DFT results

Ti4TaNb2 (space group P-1, no. 2) by r²SCAN => electrons per atom (filled shells, Ti 3d) 2.9, band centre from the Fermi level (filled shells, Ti 3d) -1.19 eV, electrons per atom (filled shells, Ta 5d) 4.1, band centre from the Fermi level (filled shells, Ta 5d) -1.70 eV, electrons per atom (filled shells, Nb 4d) 4.5, band centre from the Fermi level (filled shells, Nb 4d) -1.63 eV
Li2FeIn(P2O7)2 (space group P1, no. 1) by r2SCAN+U => electrons per atom (filled shells, P 3p) 1.1, band centre from the valence band top (filled shells, P 3p) -5.17 eV, electrons per atom (filled shells, O 2p) 5.1, band centre from the valence band top (filled shells, O 2p) -2.77 eV
ScMgZr2N (space group P4/mmm, no. 123) by r²SCAN => electrons per atom (filled shells, Sc 3d) 1.9, band centre from the Fermi level (filled shells, Sc 3d) -1.66 eV, electrons per atom (filled shells, Zr 4d) 3.1, band centre from the Fermi level (filled shells, Zr 4d) -1.76 eV, electrons per atom (filled shells, N 2p) 4.1, band centre from the Fermi level (filled shells, N 2p) -4.70 eV
C8H24AuIP2 (space group Cmcm, no. 63) by r2SCAN+rVV10 => electrons per atom (filled shells, Au 5d) 9.2, band centre from the valence band top (filled shells, Au 5d) -3.92 eV, electrons per atom (filled shells, C 2p) 3.6, electrons per atom (filled shells, P 3p) 2.9, electrons per atom (filled shells, H 1s) 0.6, band centre from the valence band top (filled shells, H 1s) -5.05 eV
C32H26CuN8O10 (space group P-1, no. 2) by r2SCAN+rVV10 => electrons per atom (filled shells, Cu 3d) 9.3, band centre from the valence band top (filled shells, Cu 3d) -2.00 eV, electrons per atom (filled shells, C 2p) 2.6, band centre from the valence band top (filled shells, C 2p) -5.37 eV, electrons per atom (filled shells, O 2p) 4.6, band centre from the valence band top (filled shells, O 2p) -4.37 eV
Sr2Cu3AuSn4 (space group P-4m2, no. 115) by r²SCAN => electrons per atom (filled shells, Sn 5p) 3.3, band centre from the Fermi level (filled shells, Sn 5p) -2.72 eV
Y5Cu2Te (space group I4/mcm, no. 140) by r²SCAN => electrons per atom (filled shells, Te 5p) 4.4, band centre from the Fermi level (filled shells, Te 5p) -4.51 eV
Sc2IrAgC (space group P4/mmm, no. 123) by r²SCAN => electrons per atom (filled shells, Sc 3d) 1.8, band centre from the Fermi level (filled shells, Sc 3d) -2.63 eV, electrons per atom (filled shells, Ir 5d) 7.6, band centre from the Fermi level (filled shells, Ir 5d) -3.61 eV, electrons per atom (filled shells, Ag 4d) 9.8, band centre from the Fermi level (filled shells, Ag 4d) -5.18 eV